DFT results

Within vdW-DF-cx, monoclinic Hf3O8Zr (#10) (at the lattice parameters of ZrTi3O8) (remark: doubtful) is found to have a hole conductivity effective mass (directional harmonic mean) of 3.089 m0.
SnO2 (P42/nmc) was studied in optB88-vdW (remark: doubtful), where its hole conductivity effective mass (directional harmonic mean) equals 2.902 m0.
Within rSCAN, rhombohedral InKS2 (#166) (at the lattice parameters of KLuS2) is found to have a hole conductivity effective mass (directional harmonic mean) of 0.734 m0.
InAl3O6 (R3) was studied in r2SCAN meta-GGA, where its hole conductivity effective mass (directional harmonic mean) equals 2.121 m0.
Within DFT (PBEsol), rhombohedral AgCl2Li (#166) is found to have a hole conductivity effective mass (directional harmonic mean) of 0.959 m0.
hieratite (F6K2Si) (+0.8% [001] uniaxial strain) was studied in r2SCAN+D3(BJ) (remark: doubtful), where its hole conductivity effective mass (directional harmonic mean) equals 6.482 m0.
Within optB86b-vdW, CsGeI3 (R3m) is found to have a hole conductivity effective mass (directional harmonic mean) of 0.151 m0.
tetragonal Cs2I6Pd (#139) ((001) biaxial strain, ε = +0.5%) was studied in DFT (PBEsol) (remark: doubtful: the gap is so narrow that the bands may be inverted), where its hole conductivity effective mass (directional harmonic mean) equals 0.993 m0.